First-principles data

crystal	space group	case	method	remark	harmonic wavenumber [cm-1]
diamond cubic silicon	Fd-3m, cubic	Zn_Si–C_Si, charge 0, C3v symmetry, local vibrational mode: the 2nd highest of 2	r2SCAN	a nearby empty level may soften the modes too much; another spin is lower in r2SCAN; less sure, as it changed much in a smaller cell	537
α-quartz silica	-	V_Si–F_O, charge -1, C1 symmetry, local vibrational mode: the highest of 2, mainly a stretch of O-O, in a phonon gap	HSE06 at r2SCAN's lattice	its lab check passed, but had no case like this	1064
pristine (0001) face of beta-Si3N4	-	band of the twist of CH2 bonded to C and N (the lower in wavenumber of 2 such; one mode per cell) at the reacting site after the step Hf(NEtMe)4 → Hf(NEtMe)3* + NEtMe*, 1.5 nm² per periodic cell	r2SCAN+rVV10	such values missed their lab check in r2SCAN+rVV10; the product may have lower forms	1262
hydroxylated alpha-Al2O3 (0001) carrying 15.3 × 10¹⁴ bridging OH/cm²	-	band of the bend of CH bonded to two C (mixed with the bend of OH bonded to two Al and Hf; the 5th highest in wavenumber of 7 such; one mode per cell) at the reacting site after the step O-H* + Hf(MeCp)2Me(OMe) → O-Hf(MeCp)2(OMe)* + CH4, 1.4 nm² per periodic cell	PBEsol	such values missed their lab check in r2SCAN+rVV10; the product may have lower forms	860